HfZr3Si8 [C222]; PBE; lattice constant a: 5.099 Å; lattice constant b: 8.967 Å; lattice parameter c: 8.682 Å